Formula	Space group	System	Functional	Remark	Result
Sr₂MgAu₄Ge₃	C222, no. 21	point defect In_Ge (4-fold site), 1 of 9 replaced	DFT-HSE06	doubtful: it includes the strain energy of another functional's geometry	energy of substitution -0.19 eV
BaZnIn	C2/m, no. 12	-	DFT-r2SCAN	-	density of electronic states g(E) within roughly 0.4 eV on either side of the Fermi level 0.652 states/eV per atom